Computed values

formula  space group  functional  result
monoclinic I₁₇Li₁₃  C2, no. 5  r2SCAN+D4  lowest optical vibration at Γ 12 cm⁻¹; highest vibration at Γ, with the longitudinal shift 286 cm⁻¹; least principal static permittivity 15.16
trigonal BSSe₂W  P3m1, no. 156  HSE06+D3  formation energy -0.55 eV per atom